Computed values

Formula	Symmetry	Case	Method	Remark	WF [eV]
Mg4HfAg5	P4/mmm	(101) surface, 12.5 Å film	BEEF-vdW	-	4.0
Ag3Au3Mg2	Immm, No. 71	(010) surface plane, 9.6 Å slab	r2SCAN+D4	-	4.3
AlBaZn2	R-3m, No. 166	(11-20) surface plane, 8.8 Å slab	DFT (PBEsol)	-	3.3
Pd2Pt2Sn	-	(100) surface slab, ~9 Å slab cut parallel to {100} of the tetragonal parent structure, with Co occupying the outermost Pd sites	vdW-DF-C09	-	4.5
Ga2PdRu	P4/mmm, No. 123	(110) surface plane, 8.6 Å slab	mBEEF	-	4.9
Ni3V	P63/mmc, No. 194	(0001) surface plane, 8.2 Å slab	r2SCAN meta-GGA	-	5.0
MoNiAs	P-62m	(10-10) surface, 15.5 Å film	HSE06 hybrid DFT	-	4.2
Pt8Ti	I4/mmm, No. 139	(100) surface plane, 16.6 Å slab	DFT-LDA	-	5.4
GeNTi2	R-3m, No. 166	(11-20) surface plane, 4.5 Å slab	HSE06 hybrid DFT	-	3.2
AlAu	P63/mcm, No. 193	(0001) surface plane, 4.8 Å slab	DFT (PBEsol)	doubtful	4.7
AlCaGa2Pd4	R-3m, No. 166	(10-10) surface plane, 5.0 Å slab	DFT (PBEsol)	-	4.0
TaRu3Si2	P4/mmm	(110) surface, 8.2 Å film	EV93	-	4.2
Co3AuSn2	P-3m1	(10-10) surface, 3.7 Å film	HSE06 hybrid DFT	-	4.4
ordered Sc0.5Al0.5N	-	(001) surface slab, ~8 Å thick ({100} of the parent cubic lattice), outermost Sc replaced by Y	DFT (PBEsol)	-	2.1
Au3Cu2Pd3	Immm, No. 71	(100) surface plane, 3.9 Å slab	r2SCAN+SOC	-	5.0
MoTa4	-	(001) surface slab, ~8 Å thick ({100} of the parent cubic lattice), outermost Ta replaced by Nb	DFT (PBEsol)	-	3.9
CaGa5PdPt	Imm2, No. 44	(100) surface plane, 9.8 Å slab	DFT (PBEsol)	-	4.1
Ga3Mg2Ni	-	(010) surface slab, approximately 8 Å thick, indexed in the ordered unit cell, with Li on the outermost Mg sites	vdW-DF2	-	3.8
MoPdTa2	P4/mmm, No. 123	(110) surface plane, 11.4 Å slab	DFT (PBEsol)	-	4.7
Ag8Y3	C2/m, No. 12	(001) surface plane, 10.9 Å slab	HISS	-	3.9
SSb2Sc3	P-3m1, No. 164	(10-10) surface plane, 13.6 Å slab	r2SCAN+SOC	-	3.5
AlFe6Ga2	C2/m, No. 12	(100) surface plane, 5.9 Å slab	r2SCAN+rVV10	-	3.8
CoCuAl2	Fm-3m	(110) surface, 8.2 Å film	DFT-LDA	-	4.9
AlLaZn	Pnma, No. 62	(110) surface plane, 7.9 Å slab	HISS	-	3.0